Computed values

formula	case	method	remark	result
an O vacancy with added F near the interface of SiO2 on Si0.75Ge0.25(110) strained to Si	0.3 Å into the amorphous SiO2 from interface 1	r²SCAN	one site in one model; not checked against measurements	passivation reaction energy relative to F2 molecules, with the Fermi level at Si0.75Ge0.25 midgap (negative if exothermic) -3.32 eV; defect passivation reaction energy from HF evolving 1/2 H2, exothermic negative, E_F at midgap of Si0.75Ge0.25 -0.50 eV
Si dangling bond with three N back-bonds plus an added F atom near the interface between Si3N4 and GaN(1-100)	4.5 Å from interface 1 on the amorphous Si3N4 side	HSE	one site in one model; the site was built around H, so may be tight; a lower structure may be missing; not checked against measurements	passivation reaction energy relative to F2 molecules, with the Fermi level at GaN midgap (negative if exothermic) -3.67 eV; defect passivation reaction energy from HF evolving 1/2 H2, exothermic negative, E_F at midgap of GaN -0.77 eV